Computed values

Within rev-vdW-DF2 with HSE06 band edges, the Ta_Si defect in 4H-SiC (Wyckoff 2a site with 4 C neighbours, mean distance 1.88 Å, chemical potentials set to the elemental phases) (remark: not checked against measurements) is found to have a formation energy with the Fermi level at midgap of 2.58 eV and a most stable charge state with the Fermi level at midgap of 1 e. The As_S defect in zinc-blende ZnS (space group #216) (each chemical potential set to the energy per atom of the pure element) was studied in rev-vdW-DF2 with HSE06 band edges (remark: not checked against measurements), where its formation energy with the Fermi level at midgap equals 2.26 eV and its most stable charge state with the Fermi level at midgap equals -1 e. Within hybrid DFT (HSE06), the Naᵢ defect in cubic perovskite SrTiO₃ (each chemical potential set to the energy per atom of the pure element) (remark: a lower state may be missing; not checked against measurements) is found to have a formation energy with the Fermi level at midgap of 1.72 eV, a most stable charge state with the Fermi level at midgap of 1 e and a defect formation energy at the valence band maximum (q = +1) of 0.05 eV. Zr on Hf's site in 1T-HfS2 (space group P-3m1) (with the pure elements as reservoirs) was studied in r²SCAN+rVV10 with HSE06 band edges (remark: not checked against measurements), where its formation energy with the Fermi level at midgap equals 0.02 eV and its most stable charge state with the Fermi level at midgap equals 0.00 e.